Calculated properties

Formula & Symmetry & Theory & net spin moment [Bohr magnetons per atom] \\
\hline
Eu3 In2 P4 & Pnnm & LAK & 2.3 \\